monoclinic HfO2 (space group P2_1/c), Cu_i–Al_Hf complex, charge +3, spin 1/2, about C1 symmetry, nucleus: Al with 6 O at 1.85 to 2.18 Å and 1 Cu at 2.53 Å, part of the defect, 2.96 Å from the atom with the most spin; HSE (remark: the isotropic part lacks core polarization); aluminum-27 A-tensor principal value closest to zero 0.14 MHz; intermediate-magnitude principal component of A(²⁷Al) -1.39 MHz; aluminum-27 A-tensor principal value with the largest magnitude -1.61 MHz
wurtzite AlN, Co_Al, charge 0, spin 2, about Cs symmetry, nucleus: Al with 4 N at 1.88 to 1.90 Å, 3.12 Å from the atom with the most spin, mean of 2 alike; HSE (remark: the isotropic part lacks core polarization); aluminum-27 A-tensor principal value closest to zero 0.45 MHz; intermediate-magnitude principal component of A(²⁷Al) 0.82 MHz; aluminum-27 A-tensor principal value with the largest magnitude 2.57 MHz